r2SCAN, from the optical spectrum predicts that orthorhombic Rb₂Au₃Tl (No. 51) has a Drude plasma frequency of 1.83 eV. r2SCAN, from the optical spectrum gives cubic Zr₈P₇ (No. 225) a Drude plasma frequency of 3.91 eV.